First-principles data

PBEsol+DMFT predicts that cubic Ir₂VAl [Fm3̄m] (on the lattice of Mn2VAl) has a calculated band gap of 0.00 eV.